Calculated properties

r2SCAN meta-GGA predicts that Pd2NiTi (P4/mmm) (at 9 GPa) has a density of states N(E) averaged over approximately EF ± 0.2 eV of 0.398 states/eV per atom and a Fermi-surface average of vF of 2.441 10⁵ m/s.

SevenNet-l3i5 (machine-learned potential) predicts that Ir3Ca2As (R-3m) has a softest optical mode frequency at q = 0 (negative if unstable) of -99.48 cm⁻¹.

r2SCAN meta-GGA predicts that CuNiZrSi2 (I-4m2) ([100] axis strained uniaxially by -1.2%) has a mean atomic volume of 13.8 Å^3/atom.

HISS+SOC predicts that ZnAuPtSr (R3m) (in the SrPtCuZn lattice) (remark: doubtful) has a Fermi-surface average of vF of 7.823 10⁵ m/s.

r2SCAN+D3(BJ)-ATM predicts that LaY2In (P4/mmm) has a mean atomic volume of 30.5 Å^3/atom.

PET-OMat-S (machine-learned potential) predicts that ZnCd3S4 (P-43m) (at 1.5 GPa) has a mean atomic volume of 23.9 Å^3/atom.

HSEsol predicts that NiYB2 (Amm2) ([100] axis strained uniaxially by +2.25%) has a theoretical band gap of 0.00 eV.

HSEsol gives SnSc3 (P6_3/mmc) a density of states N(E) averaged over approximately EF ± 0.2 eV of 1.180 states/eV per atom.

PET-OMat-S (machine-learned potential) predicts that VCr3Ru4 (Im-3m) has a mean atomic volume of 13.4 Å^3/atom.

HSE12s predicts that ReSi (P2_13) has a softest optical mode frequency at q = 0 (negative if unstable) of 133.8 cm⁻¹.

PET-MAD-S 1.6 (machine-learned potential) predicts that B82-AlZr2 has a softest optical mode frequency at q = 0 (negative if unstable) of 98.07 cm⁻¹.

DFT-LDA gives InLaSe2 (Amm2) a Hill-averaged shear modulus GH of 38.21 GPa, a Hill-averaged Young's modulus of 96.79 GPa, a Voigt-Reuss-Hill Poisson ratio ν_VRH of 0.267, a polycrystalline longitudinal elastic wave velocity vl of 4.174 km/s, a polycrystalline transverse sound velocity of 2.354 km/s and a Debye temperature (elastic) of 267.4 K.

DFT (PBEsol) gives Cu2LaSrP2 (P-3m1) (remark: without LO-TO splitting) an ω_max(Γ) of 303 cm⁻¹.

HSE06 hybrid DFT gives NiCoZr4 (I422) a density of states N(E) averaged over approximately EF ± 0.4 eV of 0.814 states/eV per atom.

DFT (PBEsol) gives SnPb3MgS5 (R3m) ([0001] axis strained uniaxially by -2.4%) (remark: without LO-TO splitting) an ω_max(Γ) of 272 cm⁻¹.

DFT-LDA gives Mo4Cr (R-3m) a density of states N(E) averaged over approximately EF ± 0.2 eV of 0.681 states/eV per atom.

r2SCAN-L predicts that TaMnRu2 (P4/mmm) has a net magnetization of 0.99 Bohr magnetons per atom.

DFT-LDA predicts that BeNa2GeSe3S (P1) (ε_biax = -0.75% in the (001) plane) has a theoretical band gap of 2.07 eV.

PET-OMat-S (machine-learned potential) predicts that Al8Pt3Ni (Pm-3m) (remark: without LO-TO splitting) has an ω_max(Γ) of 323 cm⁻¹.

PET-OMAD-S (machine-learned potential) gives BiSnCaBa (Pmmm) a K0 of 34 GPa.

DFT (PBEsol) predicts that Ta3ZrC4 (Pmmm) has a density of states N(E) averaged over approximately EF ± 0.2 eV of 0.323 states/eV per atom, a Hill-averaged shear modulus GH of 222.1 GPa, a Hill-averaged Young's modulus of 540.0 GPa, a Voigt-Reuss-Hill Poisson ratio ν_VRH of 0.215, a polycrystalline longitudinal elastic wave velocity vl of 6.998 km/s and a polycrystalline transverse sound velocity of 4.214 km/s.

r2SCAN meta-GGA gives Al5InAsSb5 (P3m1) (at 3 GPa) (remark: without LO-TO splitting) an ω_max(Γ) of 379 cm⁻¹.

r2SCAN+rVV10 predicts that Ge2P2Te5 (P-3m1) has a softest optical mode frequency at q = 0 (negative if unstable) of -113.8 cm⁻¹.

MN15-L predicts that AlCuIrNb (F-43m) has a density of states N(E) averaged over approximately EF ± 0.2 eV of 0.179 states/eV per atom and a Fermi-surface average of vF of 1.653 10⁵ m/s.

HSE06 hybrid DFT gives Co2LuGe2 (I4/mmm) (remark: without LO-TO splitting) an ω_max(Γ) of 326 cm⁻¹.

r2SCAN+rVV10 predicts that ZrSnHf2Se8 (P3m1) has a me* of 0.49 m0.

Experimentally, unstrained Nb2Pt (P42/mnm) has a band gap of 0 eV (a metal, no gap). DFT-LDA gives Nb2Pt (I4/mcm) (-0.8% biaxial strain in the (001) plane) a theoretical band gap of 0.00 eV.

DFT (PBEsol) gives InGeTe2 (R-3m) an electrical resistivity at 300 K of 38.9 μΩ cm.

DFT (PBEsol) predicts that Zn2LaBaSi2 (P-3m1) (ε_biax = +1% in the (0001) plane) has a softest optical mode frequency at q = 0 (negative if unstable) of 71.94 cm⁻¹.

DFT (PBEsol) gives Zn2Ge2PAs3 (C2) a Debye temperature (elastic) of 343.4 K.

DFT (PBEsol) predicts that ZnScBa (P4/mmm) (remark: without LO-TO splitting) has an ω_max(Γ) of 192 cm⁻¹.

r2SCAN meta-GGA gives Sc2MgZn (P4/mmm) (on the lattice of Sc2AgZn) a basal-plane resistivity due to electron-phonon scattering at 300 K of 31.87 μΩ cm, a phonon-limited resistivity along the c axis at 300 K of 35.64 μΩ cm, a λe-ph of 0.296 and a 300 K electron mean free path of 4.189 nm.